DFT results

transition-state theory on r2SCAN+rVV10 gives tetrakis(dimethylamido)hafnium adsorbed on a full inhibitor layer of butanethiol (bound by BuSH → C4H9S* + H*; 5.1 per nm²), less one molecule per cell, on pristine C54-TiSi<sub>2</sub>(001) (A = 1.57 nm² per cell) (remark: not checked against measurements; the slab has a lower form; with estimated vibrations) a Arrhenius activation energy of molecular desorption (250 °C) of 0.69 eV, a log10 of the prefactor of molecular desorption in s⁻¹ (250 °C) of 19.1, a log10 of the rate constant of molecular desorption in s⁻¹ (150 °C) of 10.9 and a log10 of the rate constant of molecular desorption in s⁻¹ (250 °C) of 12.5.
r2SCAN+rVV10 gives the reaction O(surface) + 2 HCl(g) → 2 Cl(surface) + H2O(g) on clean (101) surface of anatase TiO<sub>2</sub> with 7.8 O nm⁻² exchanged for Cl at a ratio of 2 Cl per O (surface area of 1.16 nm² per cell) (remark: not checked against measurements; a rebuilt layer, which a real surface needn't reach) a mean reaction energy (from zero up to this coverage) of -0.53 eV and a mean reaction energy (from 5.2 per nm² up to this coverage) of -0.10 eV.
r2SCAN+rVV10 predicts that m-Hf<sub>0.5</sub>Zr<sub>0.5</sub>O<sub>2</sub> (P21/c) (epitaxial constraint: polar phase (011), biaxial strain -3%, orientation of lowest energy for this phase, 1 SQS, Hf<sub>16</sub>Zr<sub>16</sub>O<sub>64</sub>) has an effective coordination number of Hf of 6.6, a mean bond length of Hf of 2.125 Å, an effective coordination number of Zr of 6.6, a mean bond length of Zr of 2.136 Å, an effective coordination number of O of 3.4 and a mean bond length of O of 2.133 Å.
r2SCAN+rVV10//rev-vdW-DF2 predicts that CCCCC(ads) → CCCC(ads) + C(ads) on mixed-terminated (Al/Rh) RhAl(110) (remark: the same calculation in rev-vdW-DF2 missed its lab check) has an activation barrier from the adsorbed reactant of 2.09 eV.
r2SCAN+rVV10+SOC predicts that the Se vacancy in free-standing puckered monolayer SnSe (remark: an unsure charge correction; such values missed their lab check) has a transition level above valence band (+2/+1) of 0.15 eV, a transition level below conduction band (+2/+1) of 1.15 eV, a transition level relative to the vacuum level (+2/+1) of -4.49 eV, a transition level above valence band (0/-2) of 0.99 eV, a transition level below conduction band (0/-2) of 0.31 eV and a transition level relative to the vacuum level (0/-2) of -3.66 eV.
LC-ωPBE-D3(BJ)/SMD//B3LYP-D4 gives the aqueous cleavage of the Al-O bond of AlF2(H2O)-OAl(OH)2(H2O) (a cluster model of Al2O3) by OH⁻ (3 further explicit waters, etchant at 1 mol/L, hydrolysis) (remark: this method missed its lab check; the change with temperature is unreliable; the metal has fewer neighbors than in many solids, so may react far more easily than its film; the metal may hold too few waters; ωB97M-V's barriers on metals are below measured ones; forms with a further bridge, which can be much lower, were left out) a log10 of the Eyring rate per bond in s⁻¹ (80 °C, 1 mol/L of etchant) of 10.1.
r2SCAN+rVV10 gives a C atom (bonded to 3 H and Pt; one of 3 alike) of intact adsorbed Pt(MeCp)Me3 on clean (100) surface of TiN (surface coverage 0.86 nm⁻²) (remark: partly dissociated, with a bond stretched by over 18%) a shortest bond length C-H of 1.10 Å, a longest bond length C-H of 1.11 Å, a bond length C-Pt of 2.12 Å and a height above the adsorbate-free surface's top heavy atom of 2.7 Å.
r2SCAN+rVV10 on rescaled rev-vdW-DF2 geometries gives Cu in place of one Si atom 4.5 Å below the Mo/Si-terminated tetragonal MoSi2(110) surface (remark: the same calculation in rev-vdW-DF2 missed its lab check on pure metals; run without spin, though it may be magnetic) a substitution energy (Cu taken from solid Cu, Si returned to solid Si) of 1.87 eV.